crystal  space group  functional  result
hexagonal YRh₃B₂ (yttrium rhodium boride)  P6/mmm, No. 191  PBEsol+SOC  calculated band gap 0.0 eV
PdNb2S4Se2  C2/m  LDA  density of states within about 0.2 eV of the Fermi level 0.179 states/eV per atom